Compound	Symmetry	Case	Functional	Remark	Result	expt.
FeNi2Se4	C2/m	-	r2SCAN	doubtful	a 12.65 Å; length of lattice vector b 3.612 Å; c-axis length 6.264 Å; theoretical density 6.504 g/cm^3; ⟨dNN⟩ 2.447 Å; β (conventional cell) 119.2 deg	-
AlIn3N2PAs	P1	uniaxial strain ∥ [001]: -2%	HSE06	-	a 5.362 Å; length of lattice vector b 5.467 Å; c-axis length 6.238 Å; theoretical density 5.609 g/cm^3; ⟨dNN⟩ 2.136 Å; shortest bond length from In to its first coordination sphere 2.187 Å	-
Ca2Sn3O8	C2/m	uniaxial strain ∥ [010]: +2%	r2SCAN	-	a 11.33 Å; length of lattice vector b 6.476 Å; c-axis length 5.293 Å; theoretical density 5.163 g/cm^3; ⟨dNN⟩ 2.099 Å; shortest bond length from Sn to its first coordination sphere 2.049 Å	-
ZrZn5	P2/m	-	r2SCAN	-	a 4.034 Å; length of lattice vector b 4.125 Å; c-axis length 5.983 Å; theoretical density 7.402 g/cm^3; ⟨dNN⟩ 2.664 Å; average bond length from Zr to its 12 closest atoms 2.851 Å	-
ZnC4H4S4	C2	-	r2SCAN	-	a 8.944 Å; length of lattice vector b 7.386 Å; c-axis length 7.484 Å; theoretical density 1.873 g/cm^3; ⟨dNN⟩ 1.433 Å; β (conventional cell) 118.2 deg	-
HfPt2Ni	P4/mmm	-	r2SCAN	-	a 3.936 Å; c-axis length 3.881 Å; theoretical density 17.33 g/cm^3; ⟨dNN⟩ 2.764 Å	-
In4BAs2PSb2	Cm	-2.4% biaxial strain in the (001) plane	r2SCAN	-	a 13.71 Å; length of lattice vector b 4.103 Å; c-axis length 10.38 Å; theoretical density 5.710 g/cm^3; ⟨dNN⟩ 2.419 Å; shortest bond length from In to its first coordination sphere 2.528 Å	-
BaCu	P63/mmc	-	r2SCAN	-	a 4.461 Å; c-axis length 16.56 Å; theoretical density 4.675 g/cm^3; ⟨dNN⟩ 2.939 Å; average bond length from Cu to its 3 closest atoms 2.576 Å	a = 4.499, c = 16.25 Å